a-MoO3 surface (4.1 OH nm⁻²) representing the native oxide of molybdenum, reaction C4H12NOSi* + H* → C4H13NOSi at a full inhibitor layer of bis(dimethylamino)dimethylsilane (bound by SiMe2(NMe2)2 + H* → SiC4H12N* + C2H7N; 2.0 per nm²), A = 1.46 nm² per cell by transition-state theory on optB88-vdW//r²SCAN+rVV10 (remark: r2SCAN+rVV10 missed its lab check on layers' densities and losses; one patch of a glass that a learned potential made) → log10 of the net rate per site in s⁻¹ at 150 °C, for this reaction in the absence of competing ones -6.5, log10 of the net rate per site in s⁻¹ at 250 °C, for this reaction in the absence of competing ones -1.8, log10 of the net rate per site in s⁻¹ at 350 °C, for this reaction in the absence of competing ones 0.9, log10 of the net rate per site in s⁻¹ at 450 °C, for this reaction in the absence of competing ones 2.7
amorphous HfO2 with 6.7 OH per nm², reaction O-H* + ZrCl4 → O-ZrCl3* + HCl at a full inhibitor layer of (dimethylamino)trimethylsilane (bound by SiMe3(NMe2) + H* → SiC3H9* + C2H7N; 2.5 per nm²), 1.19 nm² cell by r²SCAN+rVV10 (remark: one patch of a glass that a learned potential made) → H–Cl distance between the reacting atoms in the transition state 1.37 angstrom, Zr–O distance between the reacting atoms in the transition state 2.11 angstrom, O–H distance between the reacting atoms in the transition state 1.57 angstrom, Zr–Cl distance between the reacting atoms in the transition state 2.92 angstrom
dried amorphous SiO2, with strained, exposed Si and 1.4 free OH per nm², bis(ethylcyclopentadienyl)ruthenium adsorbed on a full inhibitor layer of butanethiol (bound by BuSH → C4H9S* + H*; 0.7 per nm²), 1.45 nm² cell, gas at 10 Pa by transition-state theory on HSE06-D3(BJ)//r²SCAN+rVV10 (remark: not checked against measurements; one patch of a glass that a learned potential made; the slab has a lower form; with estimated vibrations) → log₁₀ of the equilibrium fractional surface coverage of the undissociated molecule at 250 °C, reactions excluded -5.6
bare Cu(100), tricarbonyl(trimethylenemethane)ruthenium adsorbed on a full inhibitor layer of butanethiol (bound by BuSH → C4H9S* + ½ H2; 5.9 per nm²), less one molecule per cell,, 1.01 nm² cell by r²SCAN+rVV10 (remark: the reference layer relaxed to a lower form) → shortest oxygen–hydrogen distance, from the molecule to an inhibitor 2.58 angstrom, Δz of the precursor's Ru from the undisturbed layer's top heavy atom, positive above it 2.2 angstrom, adsorbate net charge from Bader analysis -0.02 e
clean W(110), bis(acetylacetonato)dioxomolybdenum adsorbed on a full inhibitor layer of acetic acid (bound by AcOH → C2H3O2* + ½ H2; 7.4 per nm²), less one molecule per cell,, A = 1.48 nm² per cell by optB88-vdW//r²SCAN+rVV10 (remark: not checked against measurements) → energy change on adsorption of the intact molecule (negative if bound) -0.94 eV
non-crystalline InGaZnO4 with 6.9 surface OH groups per square nanometer, reaction Ru(tmm)(CO)3 → Ru(tmm)(CO)2* + CO (Ru(tmm)(CO)3 = tricarbonyl(trimethylenemethane)ruthenium) at a full inhibitor layer of aniline (bound by aniline + OH* → C6H6N* + H2O; 4.3 per nm²), 1.16 nm² supercell, gas pressure 10 Pa by transition-state theory on r²SCAN+rVV10 (remark: not checked against measurements; from a constrained structure, not a true saddle; one patch of a glass that a learned potential made; the slab has a lower form; with estimated vibrations) → log10 of the frequency factor for reaction of the adsorbed molecule in s⁻¹ at 250 °C 13.1, log k (base 10, k in s⁻¹) for the surface reaction from the adsorbed state at 250 °C -32.1
Si(100)-(2×1), with one NH2 and one H on each dimer, and every NH2 on the same side of the row, reaction Si-H* + HfCp(NMe2)3 → Si-Hf(C5H5)(NMe2)2* + HNMe2 (HfCp(NMe2)3 = (cyclopentadienyl)tris(dimethylamido)hafnium), 1.18 nm² cell by rev-vdW-DF2//r²SCAN+rVV10 (remark: r2SCAN+rVV10 missed its lab check on barriers; a lower path may exist) → reaction barrier from the adsorbed state 0.84 eV, E_TS relative to the separated reactants 0.18 eV
distorted bare cubic TaN(100) surface, reaction Ru(EtCp)(dmpd) → Ru(EtCp)* + dmpd* (Ru(EtCp)(dmpd) = (2,4-dimethylpentadienyl)(ethylcyclopentadienyl)ruthenium), 1.54 nm² supercell, gas pressure 10 Pa by transition-state theory on r²SCAN+rVV10 (remark: this method missed its lab check on sticking probabilities; a higher saddle may lie on the way; a structure isn't fully relaxed; an unconfirmed saddle; crowded by its periodic images; its electronic state is in doubt; the adsorbed molecule has a nearly broken bond; the ideal slab's distortion is peculiar to this cell; with estimated vibrations) → log10 of the net rate per site in s⁻¹ at 150 °C, for this reaction in the absence of competing ones -8.6, log10 of the net rate per site in s⁻¹ at 250 °C, for this reaction in the absence of competing ones -4.4, log10 of the net rate per site in s⁻¹ at 350 °C, for this reaction in the absence of competing ones -1.5, log10 of the net rate per site in s⁻¹ at 450 °C, for this reaction in the absence of competing ones 0.5
clean Mo(110), H2 adsorbed on a full inhibitor layer of C6H6 (bound by C6H6 → C6H5* + ½ H2; 2.6 per nm²), A = 1.54 nm² per cell by transition-state theory on r²SCAN+rVV10 (remark: this method missed its lab check on layers' densities and losses) → log10(k_des/s⁻¹) for molecular desorption at 450 °C 13.1
hydroxylated rutile SnO2(110), with 4.7 terminal OH and 4.7 bridging OH per nm², reaction Mo(CO)6 → Mo(CO)5* + CO, 1.29 nm² supercell, gas pressure 10 Pa by transition-state theory on r²SCAN+rVV10 (remark: this method missed its lab check on sticking probabilities; sensitive to the slab's thickness) → log10 of the net rate per site in s⁻¹ at 150 °C, for this reaction in the absence of competing ones -9.9, log10 of the net rate per site in s⁻¹ at 250 °C, for this reaction in the absence of competing ones -8.0, log10 of the net rate per site in s⁻¹ at 350 °C, for this reaction in the absence of competing ones -6.6, log10 of the net rate per site in s⁻¹ at 450 °C, for this reaction in the absence of competing ones -5.6
clean Rh(111), reaction Ru(EtCp)2 → Ru(EtCp)* + EtCp* (Ru(EtCp)2 = bis(ethylcyclopentadienyl)ruthenium), 0.99 nm² supercell, gas pressure 10 Pa by transition-state theory on r²SCAN+rVV10 (remark: this method missed its lab check on sticking probabilities; a higher saddle may lie on the way; crowded by its periodic images; r2SCAN+rVV10's magnetism here may be an artefact; the adsorbed molecule has a nearly broken bond) → Arrhenius activation energy referenced to the adsorbed state at 250 °C 0.16 eV, log10 of the frequency factor for reaction of the adsorbed molecule in s⁻¹ at 250 °C 13.2, log k (base 10, k in s⁻¹) for the surface reaction from the adsorbed state at 250 °C 11.7
clean Co(0001), bis(ethylcyclopentadienyl)ruthenium adsorbed on a full inhibitor layer of bis(dimethylamino)dimethylsilane (bound by SiMe2(NMe2)2 → SiC6H17N2* + ½ H2; 0.7 per nm²), A = 1.47 nm² per cell by transition-state theory on r²SCAN+rVV10 (remark: not checked against measurements; with estimated vibrations) → Arrhenius E_des for intact molecular desorption at 250 °C 0.96 eV, log10(k_des/s⁻¹) for molecular desorption at 150 °C 6.8, log10(k_des/s⁻¹) for molecular desorption at 250 °C 9.0, log10(k_des/s⁻¹) for molecular desorption at 350 °C 10.5
bare Ru(0001), reaction C8H10N* + H2O → PhNMe2 + OH* at a full inhibitor layer of N,N-dimethylaniline (bound by PhNMe2 → C8H10N* + ½ H2; 1.9 per nm²), 1.57 nm² cell by r²SCAN+rVV10 → zero-point energy correction to the transition-state energy relative to the separated reactants 0.00 eV
bare TiN(100) surface, Mo(CO)6 adsorbed on a full inhibitor layer of HCOOH (bound by HCOOH → CHO2* + ½ H2; 5.6 per nm²), less one molecule per cell,, A = 1.78 nm² per cell by transition-state theory on optB88-vdW//r²SCAN+rVV10 (remark: not checked against measurements; its electronic state is in doubt; with estimated vibrations) → Arrhenius E_des for intact molecular desorption at 250 °C 0.98 eV, log10(k_des/s⁻¹) for molecular desorption at 150 °C 7.2, log10(k_des/s⁻¹) for molecular desorption at 250 °C 9.4, log10(k_des/s⁻¹) for molecular desorption at 350 °C 10.9
Si0.5Ge0.5(100) with OH on each dimer's Si and H on its Ge, on alternate sides of the row, reaction O-H* + MoOCl4 → O-MoOCl3* + HCl, A = 1.22 nm² per cell by rev-vdW-DF2//r²SCAN+rVV10 (remark: not checked against measurements; one random arrangement of the alloy) → E(adsorbed products) − E(separated reactants) -0.95 eV, ΔE, separated reactants → separated products -0.81 eV, desorption energy E_des of the gas-phase product 0.13 eV
bare C54-TiSi2(001), reaction MoO2Cl2 → MoO2Cl* + Cl* at a full inhibitor layer of bis(dimethylamino)dimethylsilane (bound by SiMe2(NMe2)2 → SiC4H12N* + C2H6N*; 1.3 per nm²), less one molecule per cell,, 1.57 nm² cell by optB88-vdW//r²SCAN+rVV10 (remark: not checked against measurements; its electronic state is in doubt; other bonds change too; the slab has a lower form) → E(adsorbed products) − E(separated reactants) -6.23 eV
hydroxylated wurtzite ZnO(0001), with 5.6 bridging OH per nm², reaction O-H* + Ru(EtCp)2 → O-Ru(EtCp)* + EtCpH (Ru(EtCp)2 = bis(ethylcyclopentadienyl)ruthenium) at a full inhibitor layer of aniline (bound by aniline + OH* → C6H6N* + H2O; 4.9 per nm²), 1.44 nm² cell, gas at 10 Pa by transition-state theory on rev-vdW-DF2//r²SCAN+rVV10 (remark: not checked against measurements; from a constrained structure, not a true saddle; the final products' energy is unknown; the polar slab has an unscreened field; with estimated vibrations) → log10 of the net rate per site in s⁻¹ at 150 °C, for this reaction in the absence of competing ones -107.2, log10 of the net rate per site in s⁻¹ at 250 °C, for this reaction in the absence of competing ones -87.0, log10 of the net rate per site in s⁻¹ at 350 °C, for this reaction in the absence of competing ones -73.2
a-Si3N4 with 4.3 NH2/nm² and 4.3 NH/nm², reaction N-H* + MoCl5 → N-MoCl4* + HCl at a full inhibitor layer of phenol (bound by phenol → C6H5O* + H*; 1.7 per nm²), A = 1.16 nm² per cell by r²SCAN+rVV10 (remark: one patch of a glass that a learned potential made; the slab has a lower form) → Mo–N distance between the reacting atoms in the transition state 2.00 angstrom, transition-state N-H distance of the reacting pairs, shorter of the two 1.74 angstrom, d_long(N-H) of the reacting pairs at the TS 3.23 angstrom, Mo–Cl distance between the reacting atoms in the transition state 3.83 angstrom, H–Cl distance between the reacting atoms in the transition state 1.36 angstrom
4H-SiC(0001), with one OH on each top Si atom, reaction O-H* + HfCp(NMe2)3 → O-Hf(NMe2)3* + CpH (HfCp(NMe2)3 = (cyclopentadienyl)tris(dimethylamido)hafnium), 0.98 nm² cell, gas at 10 Pa by transition-state theory on r²SCAN+rVV10 (remark: this method missed its lab check on sticking probabilities; on the hexagonally stacked one of this polytype's two terraces; other bonds change too; the saddle may be that of another motion; with estimated vibrations) → log10 of the net rate per site in s⁻¹ at 150 °C, for this reaction in the absence of competing ones -18.8, log10 of the net rate per site in s⁻¹ at 250 °C, for this reaction in the absence of competing ones -15.9, log10 of the net rate per site in s⁻¹ at 350 °C, for this reaction in the absence of competing ones -14.0, log10 of the net rate per site in s⁻¹ at 450 °C, for this reaction in the absence of competing ones -12.5
amorphous Al2O3 with 7.2 OH per nm² after the reaction O-H* + Ru(EtCp)(NC4H4) → O-Ru(EtCp)* + pyrrole, H2 adsorbed, A = 1.11 nm² per cell by r²SCAN+rVV10 (remark: one patch of a glass that a learned potential made; the precursor's own reaction is doubtful; the reference surface relaxed to a lower form; the slab has a lower form) → change in the cell's dipole moment on adsorption (positive if its positive end points outward) 0.03 e Å, ΔE_ZPE of adsorption 0.16 eV, harmonic ΔS of adsorption at 250 °C and 1 bar -125 J/(mol K)
bare W2N(001) with the tetragonal β-Mo2N structure, reaction Ru(tmm)(CO)3 → C7H5O3Ru* + H* (by C-H scission, on the surface's metal atoms; Ru(tmm)(CO)3 = tricarbonyl(trimethylenemethane)ruthenium), A = 1.46 nm² per cell by optB88-vdW//r²SCAN+rVV10 (remark: r2SCAN+rVV10 missed its lab check on barriers; its electronic state is in doubt; the slab has a lower form) → E_TS relative to the separated reactants -3.56 eV
AlN(0001), with NH2 on three in four of the top Al atoms and NH3 on the rest, carrying the product of N-H* + Mo(NMe2)4 → N-Mo(NMe2)3* + HNMe2, H2 adsorbed, A = 1.00 nm² per cell by r²SCAN+rVV10 (remark: the polar slab has an unscreened field; the precursor's own reaction is doubtful; the reference surface relaxed to a lower form) → shortest H(molecule)–H(surface) distance 2.57 angstrom, adsorbate net charge from Bader analysis 0.00 e
amorphous Ta2O5 with 4.7 OH per nm², carrying the product of O-H* + Ru(acac)3 → O-Ru(acac)2* + Hacac, reaction Ru(acac)2* + H2 → RuH(acac)* + Hacac, 1.27 nm² supercell, gas pressure 10 Pa by transition-state theory on rev-vdW-DF2//r²SCAN+rVV10 (remark: not checked against measurements; a higher saddle may lie on the way; a structure isn't fully relaxed; an unconfirmed saddle; from a constrained structure, not a true saddle; one patch of a glass that a learned potential made; the slab has a lower form) → log10 of the reaction probability at 250 °C -10.8
bare TiC(100), MoOCl4 adsorbed, 1.21 nm² cell by transition-state theory on r²SCAN+rVV10 (remark: not checked against measurements) → Arrhenius E_des for intact molecular desorption at 250 °C 3.75 eV, log10 of the frequency factor for molecular desorption in s⁻¹ at 250 °C 18.8, log10(k_des/s⁻¹) for molecular desorption at 150 °C -26.0, log10(k_des/s⁻¹) for molecular desorption at 250 °C -17.4, log10(k_des/s⁻¹) for molecular desorption at 350 °C -11.6, log10(k_des/s⁻¹) for molecular desorption at 450 °C -7.4